Formula & Symmetry & System & Functional & Surface energy [J/m2] \\
\hline
CdBeSSe (11-20) & R3m & film thickness 7.7 Å & GGA-PBEsol & 0.37 \\
Ti2CO (11-20) & R-3m & film thickness 4.5 Å & LDA & 3.27 \\